Calculated properties

Compound, Case, Method, Remark, Result
Rh(C2H4) adsorbed on the mixed aluminum/rhodium-terminated (110) face of RhAl already covered with 4.0 Al(CH3) species per square nanometer, 1.01 nm² cell, r2SCAN+rVV10//rev-vdW-DF2, the same calculation in rev-vdW-DF2 missed its lab check on clean surfaces, "reaction energy of formation from solid rhodium, gaseous CH4 and gaseous H2 0.76 eV; adsorption energy difference from the bare surface (positive if weaker) -1.35 eV"
CH2 adsorbed on Ru(0001) precovered with 1.9 (Cp) per nm², 1.59 nm² cell, rev-vdW-DF2, this method missed its lab check on clean surfaces, formation energy with CH4(g) and H2(g) as reference states 0.50 eV